Simulation summary

We ran r2SCAN+rVV10 on Ti3S7 in P-3 and found that its mean atomic volume is 19.5 A^3/atom.

We ran r2SCAN+rVV10 on La3AsTe3 in R3c and found that its theoretical density is 6.71 g cm⁻³, its decomposition energy (negative if stable) is -7 meV/atom and its atomization energy per atom is 5.20 eV atom⁻¹.